| crystal | symmetry | case | functional | remark | result |
|---|---|---|---|---|---|
| Ir2Ga9 | Pc, No. 7 | germanium-on-gallium substitution (site 4 of 9), 1 in every 36 substituted | HSE06 hybrid DFT | doubtful: it includes the strain energy of another functional's geometry | substitutional energy 0.38 eV |
| Ba2SrCaTe4 | P2/m, No. 10 | - | r2SCAN+rVV10 | doubtful: it includes the strain energy of another functional's geometry | ΔH_f -2.03 eV atom⁻¹ |
| BaPdAg2 | R-3m, No. 166 | - | r2SCAN meta-GGA | - | lattice parameter a 4.683 Å; lattice parameter c 16.45 Å; calculated density 7.324 g/cm³; mean nearest-neighbor separation 2.868 Å; minimum interatomic distance 2.747 Å |
| Nb6WRh | Pm-3, No. 200 | neutral missing tungsten atom, relative to the pure elements, supercell of 32 atoms | HSE06 hybrid DFT | doubtful: it includes the strain energy of another functional's geometry | formation energy 2.92 eV |